Crystal & Space group & Case & Method & Remark & Result \\
\hline
intermetallic La$_3$Pd$_4$Ga$_4$ & Immm, no. 71 & - & mBEEF & - & DOS within ~0.4 eV of E$_F$ 0.684 states/eV per atom \\
intermetallic Nb$_2$CrFe$_3$ & R-3m, no. 166 & neutral Cr$_{Nb}$, 24-atom cell & r2SCAN meta-GGA & doubtful & DOS within ~0.4 eV of E$_F$ 0.988 states/eV per atom; spin polarization around the Fermi energy -0.12 %; total spin moment per cell 22.66 Bohr magnetons; highest spin moment of any atom 2.876 Bohr magnetons \\